## β-germanium nitride (space group P6_3/m, hexagonal), +1% (0001) biaxial strain, out-of-plane dimension fixed
RPBE results
theoretical band gap: 1.96 eV

## hexagonal In2SeS (space group P-6m2, hexagonal)
LDA results
enthalpy of formation: -0.54 eV/atom

## orthorhombic SbB7P8 (space group Imm2, orthorhombic)
PBE+D3(BJ) results
DOS within ~0.4 eV of EF: 0.222 states/eV per atom

## cubic calcium zirconate
PBE results
average electron effective mass: 0.53 m_0

## tetragonal PdAu2Sn2Sb (space group P-4m2, tetragonal)
LDA results
DOS within ~0.2 eV of EF: 0.399 states/eV per atom

## tetragonal Pb2TiSnO6 (space group I4mm, tetragonal), +1% isotropic strain within the (001) plane
revPBE results
direction-averaged hole mass mh (harmonic mean): 0.819 m_0
total energy per atom referenced to zero strain: 1.545 meV per atom
average of the two in-plane principal stresses (tension taken as positive): 1.542 GPa

## tetragonal NiCu3Al4 (space group P4/mmm, tetragonal), -1.5% isotropic strain within the (110) plane
PBEsol results
DOS within ~0.2 eV of EF: 0.215 states/eV per atom
total energy per atom referenced to zero strain: 5.128 meV per atom
average of the two in-plane principal stresses (tension taken as positive): -3.968 GPa

## HfZr2TiO8 (space group I-42m), -1% biaxial strain in the (110) plane
PBEsol results
theoretical direct gap Eg,dir: 3.553 eV